DFT results

Crystal; System; Theory; Remark; Result
O-vacancy defect near the interface between SiO2 and GaN(1-100); a-SiO2 side, 3.9 Å from interface 1, site with 2 Si nearest neighbors; HISS; "one site in one model; a metastable level in HSE06; the same calculation in HSE06 missed its lab check"; "E(+2/+1) − EV, with EV of GaN 1.87 eV; E(+1/0) − EV, with EV of GaN 0.76 eV"
nitrogen vacancy with an added oxygen atom near the interface of Si3N4 deposited on the polar faces of GaN; N-face (000-1) GaN/a-Si3N4 interface 2, 1.4 Å into the Si3N4; TASK; "one site in one model; one charge is only metastable; the same calculation in HSE06 missed its lab check"; E(+1/0) − EV, with EV of GaN 3.43 eV
an O vacancy with added S near the interface of Al2O3 on GaN(0001); 0.8 Å into the amorphous Al2O3 from interface 1, the Ga face, (0001), of GaN against Al2O3; DFT-r2SCAN; "one site in one model; a metastable level in HSE06; includes a wider rearrangement of the stack; the same calculation in HSE06 missed its lab check"; E(+2/+1) − EV, with EV of GaN 0.48 eV